| Compound | Space group | Functional | Remark | Result |
|---|---|---|---|---|
| orthorhombic Ni-Al compound Ni$_{5}$Al$_{3}$ | Cmmm | rev-vdW-DF2 | - | heat of formation at 298 K from harmonic phonons -0.568 eV/atom |
| orthorhombic nickel phosphide (NiP) | Pbca | RPBE//rev-vdW-DF2 | not checked against measurements | enthalpy of formation at 298 K from solid Ni and black phosphorus (harmonic approximation) -0.427 eV/atom |